At the SevenNet-0 (machine-learned potential) level, Fe₃GeO₄ (I4̄2m) (remark: not the ground state) shows a C11 of 136.4 GPa, a C12 of 131.3 GPa, a C13 of 131.4 GPa, a C33 of 133.2 GPa and a C44 of -66.93 GPa.
At the r²SCAN level, Ba₂CuAs₂ (Cmc2₁) shows a mean density of states in a window of roughly ±0.2 eV centred on E_F of 0.612 states/eV per atom.
According to r²SCAN, Sr₄Zr₃HfO₁₂ (P4/mmm) (under an applied pressure of 2 GPa) (remark: doubtful) has a directionally averaged hole effective mass (harmonic mean) of 1.257 m₀.
According to GGA-PBEsol, CaFe₄Sb₁₂ (Im3̄) (spin-paired calculation) has a mean density of states in a window of roughly ±0.4 eV centred on E_F of 0.938 states/eV per atom and an E − E_FM (reference started ferromagnetic) of 23.92 meV per Fe atom.